Computed values

| Compound | Case | Method | Remark | Result |
|---|---|---|---|---|
| CH3OH(ads) → CH3O(ads) + H(ads) on Mo(321) at a C6H6 precoverage of 1.2 nm⁻² | in-plane cell area 1.67 nm² | optB88-vdW//rev-vdW-DF2 | the same calculation in rev-vdW-DF2 missed its lab check on clean surfaces' barriers | activation barrier from the adsorbed reactant 0.35 eV; reverse activation barrier from the separately adsorbed products 2.20 eV |
| the reaction cyclo[C(CH2CH3)(O)CHCHCHCH]* → (EtCp)* + O* on Ir(100) | - | optB88-vdW//rev-vdW-DF2 | the same calculation in rev-vdW-DF2 missed its lab check | activation barrier from the adsorbed reactant 0.59 eV |
| reaction Cu(iPr-amd)* → Cu* + iPr-amd* on Al-terminated θ-CuAl2(001) precovered with 2.7 CH3CH(CH2)CH3 per nm² | 1.83 nm² cell, iPr-amd: N,N'-diisopropylacetamidinate | rev-vdW-DF2 | this method missed its lab check on clean surfaces' barriers; the surface itself rearranges; the layer rearranges into a lower form than its reference; counts from the reactant's rearranged layer; the search may have missed a lower arrangement of the layer | activation barrier from the adsorbed reactant 0.78 eV |
| reaction AlH3(N(CH3)3)* → AlH2(N(CH3)3)* + H* on Al/Ni-terminated NiAl(110) precovered with 3.0 Me-amd per nm² | 1.64 nm² cell, Me-amd: N,N'-dimethylacetamidinate | r2SCAN+rVV10//rev-vdW-DF2 | the same calculation in rev-vdW-DF2 missed its lab check on clean surfaces' barriers; getting through the layer probably has a higher barrier; the top lies below the separated reactants or products | activation barrier from the adsorbed reactant -0.44 eV; energy of the transition state relative to the gas-phase reactant -0.87 eV |
| the reaction Cu(dmap)* → Cu(CH3N(CH3)CH2C(CH3)O)* + H* on Al/Cu-terminated η2-CuAl(001) (axes b < c < a) | dmap: 1-dimethylamino-2-propoxide | r2SCAN+rVV10//rev-vdW-DF2 | the same calculation in rev-vdW-DF2 missed its lab check; the barrier may be too low, as DFT didn't follow the whole path | activation barrier from the adsorbed reactant 1.44 eV |
| the reaction Rh(CF3C(O)CC(CF3)O)* → Rh* + CF3C(O)CC(CF3)O* on Rh(100) | - | RPBE//rev-vdW-DF2 | a bond is so stretched that an adsorbate may be little more than its pieces; a ligand is bound by another atom than usual | activation barrier from the adsorbed reactant 0.60 eV |
| the reaction Al(CH3CH(CH2)CH3)2(dmap)* → Al(CH3CH(CH2)CH3)2* + dmap* on Al-terminated Ni2Al3(10-11) | dmap: 1-dimethylamino-2-propoxide | r2SCAN+rVV10//rev-vdW-DF2 | the same calculation in rev-vdW-DF2 missed its lab check | activation barrier from the adsorbed reactant 0.67 eV; energy of the transition state relative to the gas-phase reactant -1.39 eV |
| reaction cyclo[CCCHCHCHCH]* → CCHCHCHCHC* on Si/Ti-terminated C54-TiSi2(131) (axes a < b < c) | - | optB88-vdW//rev-vdW-DF2 | the same calculation in rev-vdW-DF2 missed its lab check; a much lower path may exist | activation barrier from the adsorbed reactant 1.61 eV |
| reaction SiH3CH3* → CH3* + SiH3* on Si-terminated CoSi2(111) precovered with 3.4 (EtCp) per nm² | in-plane cell area 1.49 nm² | RPBE//rev-vdW-DF2 | the layer has a lower arrangement that the search missed; only an estimate, as no saddle converged; the reactant is unbound in this method, so this means little | activation barrier from the adsorbed reactant 3.86 eV |
| decomposition of surface-bound SiH(CH3)3 to surface-bound Si(CH3)3 and H on Ru(0001) with 9.8 coadsorbed O atoms per nm² | in-plane cell area 1.02 nm² | rev-vdW-DF2 | this method missed its lab check on clean surfaces' barriers | activation barrier from the adsorbed reactant 0.27 eV |
| the reaction HCO* → CO* + H* on Al-terminated D023-ZrAl3(110) | - | rev-vdW-DF2 | this method missed its lab check; the barrier may be too low, as DFT didn't follow the whole path | activation barrier from the adsorbed reactant 1.15 eV |
| reaction SiH3CH3* → SiH2CH3* + H* on Si-terminated IrSi(011) (axes b < a < c) precovered with 2.5 CH2CHCH2 per nm² | in-plane cell area 1.57 nm² | r2SCAN+rVV10//rev-vdW-DF2 | the same calculation in rev-vdW-DF2 missed its lab check on clean surfaces' barriers | activation barrier from the adsorbed reactant 0.20 eV; reverse activation barrier from the separately adsorbed products 2.55 eV |
| the reaction CH3CH2CH2CH* → CH3CH2CH2C* + H* on Mo/Si-terminated tetragonal MoSi2(110) | - | optB88-vdW//rev-vdW-DF2 | the same calculation in rev-vdW-DF2 missed its lab check | activation barrier from the adsorbed reactant 0.24 eV |
| reaction Pt(CO)* → Pt* + CO* on Si-terminated PtSi(011) (axes b < a < c) precovered with 5.1 Cl per nm² | in-plane cell area 1.58 nm² | optB88-vdW//rev-vdW-DF2 | the same calculation in rev-vdW-DF2 missed its lab check on clean surfaces' barriers; the surface itself rearranges | activation barrier from the adsorbed reactant 1.38 eV; reverse activation barrier from the separately adsorbed products 0.00 eV; energy of the transition state less that on the clean surface, both relative to the gas 0.45 eV |
| surface reaction CH2OH_ads → HCHO_ads + H_ads on RuAl(110), Al/Ru termination | - | optB88-vdW//rev-vdW-DF2 | the same calculation in rev-vdW-DF2 missed its lab check | activation barrier from the adsorbed reactant 0.68 eV |
| dissociation of adsorbed cyclo[C(CH2)CHCHCHCH] into adsorbed cyclo[C(CH)CHCHCHCH] and adsorbed H on the Si-terminated (210) surface of HfSi (cell axes ordered b < c < a) | - | rev-vdW-DF2 | this method missed its lab check | activation barrier from the adsorbed reactant 1.11 eV; energy of the transition state relative to the gas-phase reactant -1.38 eV |
| elementary step SiI3* → SiI2* + I* on δ-phase Ni2Si(100) in the b < a < c axis setting (Ni termination) with Si pre-adsorbed at 13.4 per nm² | in-plane cell area 1.05 nm² | r2SCAN+rVV10//rev-vdW-DF2 | the same calculation in rev-vdW-DF2 missed its lab check on clean surfaces' barriers; the surface itself rearranges | activation barrier from the adsorbed reactant 0.64 eV; reverse activation barrier from the separately adsorbed products 1.30 eV |
| reaction AlH3(N(CH3)3)* → AlH2(N(CH3)3)* + H* on Al/Rh-terminated RhAl(110) precovered with 3.0 CH2CHCH2 per nm² | in-plane cell area 1.01 nm² | rev-vdW-DF2 | this method missed its lab check on clean surfaces' barriers | activation barrier from the adsorbed reactant 0.21 eV; energy of the transition state relative to the gas-phase reactant -2.11 eV; energy of the transition state less that on the clean surface, both relative to the gas 1.00 eV |
| dissociation of adsorbed SiHCl3 into SiHCl2* and Cl* on the Co/Si-terminated (100) surface of CoSi at a Cp precoverage of 1.9 nm⁻² | in-plane cell area 1.56 nm² | r2SCAN+rVV10//rev-vdW-DF2 | the same calculation in rev-vdW-DF2 missed its lab check on clean surfaces' barriers; DFT didn't follow the whole path; the slab's lower magnetic state isn't used | activation barrier from the adsorbed reactant 0.30 eV; reverse activation barrier from the separately adsorbed products 1.80 eV |
| reaction Sc(cyclo[C(CH2)CHCHCHCH])* → Sc* + cyclo[C(CH2)CHCHCHCH]* on Sc/Si-terminated ScSi(010) (axes c < a < b) | - | RPBE//rev-vdW-DF2 | - | activation barrier from the adsorbed reactant 1.88 eV |